First-principles data

Crystal & Symmetry & Case & Functional & Remark & ΔE$_f$ [eV] \\
\hline
Mg3Pd & P63cm & neutral Mg vacancy (site 2 of 4), 24-atom cell, Pd-rich & MS-PBEl & doubtful: it includes the strain energy of another functional's geometry & 0.33 \\